First-principles data

Q: What does r²SCAN give for tellurium substituting for boron in AlB2-type vanadium diboride (6.25% Te)?
A: The DOS within ~0.4 eV of EF is 0.548 states/eV per atom.

Q: What does HSE give for Bi substituting for Y (site 2 of 2) in Y3SnTe2 [C2/m] (1 in 15)?
A: The DOS within ~0.4 eV of EF is 0.291 states/eV per atom.

Q: What does r2SCAN+D3(BJ) give for indium substituting for molybdenum (site 2 of 2) in orthorhombic ReMo2ZrS8 [Pmm2] (1 in 4)?
A: The DOS within ~0.4 eV of EF is 0.399 states/eV per atom.

Q: What does r²SCAN give for antimony substituting for technetium in rhombohedral TcAg2I6 [R-3] (1 in 4)?
A: The DOS within ~0.4 eV of EF is 0.797 states/eV per atom.

Q: What does HSE give for Ta4AuSiC2 [P-6m2]?
A: The DOS within ~0.4 eV of EF is 0.320 states/eV per atom.

Task: estimate the r2SCAN+SOC result for neutral interstitial calcium in tetragonal ordered CaPd2P0.5As1.5 [P-4m2] (40-atom cell).
Answer: DOS within ~0.4 eV of EF 0.358 states/eV per atom

Task: estimate the HSE result for beryllium substituting for silicon in fluorite-type cobalt disilicide (1 in 32).
Answer: DOS within ~0.4 eV of EF 0.309 states/eV per atom

Task: estimate the PBEsol+SOC result for tetragonal Al2AgNi [P4/mmm].
Answer: DOS within ~0.4 eV of EF 0.274 states/eV per atom